Calculations on Ge₃SiSn₂ (space group P3m1, trigonal) with PBE yield an average DOS within approximately ±0.4 eV of the Fermi level of 0.091 states/eV per atom.
Calculations on substitutional Sc in α-Ti (space group P6₃/mmc, hexagonal) (site fraction 1/36) with PBE+rVV10L yield an average DOS within approximately ±0.4 eV of the Fermi level of 1.258 states/eV per atom.
With PBE, we obtain for a neutral C self-interstitial in C₂Hf₂NZr (space group P3m1, trigonal) (24-atom supercell at +2.4% (0001) epitaxial strain) an average DOS within approximately ±0.4 eV of the Fermi level of 0.230 states/eV per atom.
Calculations on S-site P in Cd₃SSe₂ (space group P3̄m1, trigonal) (site fraction 1/4) with PBEsol (remark: doubtful) yield an average DOS within approximately ±0.4 eV of the Fermi level of 0.265 states/eV per atom.